## BN [F-43m], Be on B's site next to C on N's site, charge -1, spin 1/2, about C3v symmetry, nucleus: B with 1 C at 1.55 Å and 3 N at 1.57 to 1.59 Å, 1.55 Å from the atom with the most spin, mean of 3 alike
HSE results
remark: in a test radical the isotropic part was over 25% off the all-electron value
isotropic ¹¹B hyperfine coupling a: -14.3 MHz
axial ¹¹B hyperfine coupling b (A∥ = a + 2b): 3.09 MHz